Computed values

[r²SCAN] YRhPt (Imma): real permittivity ε′ at 633 nm = -2.1, imaginary permittivity ε″ at 633 nm = 28
[r²SCAN] RhPt2Ge3 (R-3c): Pt–Ge nearest-neighbor distance = 2.55 Å, Rh–Ge nearest-neighbor distance = 2.55 Å